{"compound": "orthorhombic Cd3S2Te", "space_group": "No. 71", "method": "HSE06", "remark": "doubtful: it includes the strain energy of another functional's geometry", "enthalpy of formation [eV per atom]": -0.48}
{"compound": "SnCd3Se4", "space_group": "I4/mmm", "system": "-3% biaxial strain in the (001) plane", "method": "SOGGA11", "volume [Å³ per atom]": 22.6}
{"compound": "cubic Rh7Ag intermetallic", "space_group": "No. 225", "system": "biaxially strained by -1.2% in the (001) plane", "method": "PET-MAD-S 1.6 (machine-learned potential)", "elastic strain energy [meV/atom]": 4.553, "average in-plane stress (tensile positive) [GPa]": -4.336}
{"compound": "monoclinic C12H12S4", "space_group": "No. 14", "system": "at 4 GPa", "method": "r2SCAN+D3(BJ)", "longest H bond length in the first coordination shell [Å]": 1.093, "volume strain εV [%]": -14.74}
{"compound": "rhombohedral lanthanum vanadium nickel oxide (La2VNiO6)", "space_group": "No. 148", "system": "biaxially strained by -0.5% in the (0001) plane", "method": "PBEsol", "remark": "not the ground state", "D(E) averaged from about 0.2 eV below to about 0.2 eV above EF [states/eV per atom]": 0.584, "electron spin polarization in an energy window around EF [%]": 44.43, "largest on-site spin moment [μ_B]": 1.357, "elastic strain energy [meV/atom]": 0.660, "average in-plane stress (tensile positive) [GPa]": -1.496}
{"compound": "ZrAu3S4", "space_group": "P-43m", "method": "r²SCAN", "remark": "doubtful", "polycrystalline shear wave velocity [km/s]": 1.406, "elastic Debye temperature θD [K]": 157.4}
{"compound": "monoclinic cobalt monogermanide", "method": "r²SCAN", "enthalpy of formation [eV per atom]": -0.06}
{"compound": "tetragonal In7AsSb6", "space_group": "No. 119", "method": "HSE06", "computed direct band gap [eV]": 0.231}
{"compound": "FeSbO4", "space_group": "I41md", "system": "-2.4% biaxial strain in the (001) plane", "method": "HSE06", "magnetic moment [μB/atom]": 0.00}
{"compound": "tetragonal barium strontium indium oxide (Ba2SrInO)", "space_group": "No. 123", "method": "r²SCAN", "single-crystal elastic constant C33 [GPa]": 62.90, "single-crystal elastic constant C44 [GPa]": 26.44, "ν_VRH": 0.256, "longitudinal wave speed cL in a polycrystal [km/s]": 3.533, "polycrystalline shear wave velocity [km/s]": 2.024, "elastic Debye temperature θD [K]": 211.5}
{"compound": "K2PdBr3Cl", "space_group": "Amm2", "method": "r²SCAN", "enthalpy of formation [eV per atom]": -1.49}
{"compound": "orthorhombic cesium palladium oxide (Cs2PdO2)", "space_group": "No. 71", "method": "r²SCAN", "hole effective mass (harmonic mean over directions) [m₀]": 1.521}